| Formula | Symmetry | Case | Functional | Result |
|---|---|---|---|---|
| CBr4 | No. 121 | at 3 GPa | HSE06+D3 | calculated direct band gap 3.959 eV; direction-averaged hole mass mh (harmonic mean) 1.057 m0 |
| P3AsS6 | No. 11 | on the lattice of Sb3AsS6 | HSE06+D3(BJ) | calculated direct band gap 0.795 eV |